Calculated properties

amorphous InGaZnO4 (cooled at 3 K/ps), O atom (bonded to 3 In and 1 Zn; 2.84 Å from the defect) at interstitial H (charge -1; as a hydroxyl; nearest metals Zn at 2.3 Å, Zn at 2.6 Å, Zn at 2.6 Å, In at 2.7 Å and Zn at 2.9 Å)
functional: HSE06 on r²SCAN geometries
remark: such values missed their lab check; a learned potential made the glass; metals trap two of the electrons, and in HSE06 such forms are almost never as stable as charge +1; includes a lasting rearrangement of the glass
quadrupole coupling C_Q of ¹⁷O: 1.73 MHz